When In$_\text{Ge}$ in zinc germanium diarsenide (P-4m2) (1 out of 8) is calculated with HSE12 (remark: doubtful), the DOS within ~0.4 eV of E$_{F}$ is 0.177 states/eV per atom.